Calculated properties

Ba-Rh compound BaRh2 in Fd-3m, No. 227 by r2SCAN → electronic density of states near the Fermi level (within about 0.2 eV) 1.140 states/eV per atom, G_VRH 31.42 GPa, Young's modulus (Voigt–Reuss–Hill average) 85.62 GPa, stiffness matrix element C11 141.3 GPa, stiffness matrix element C12 84.87 GPa, stiffness matrix element C44 33.77 GPa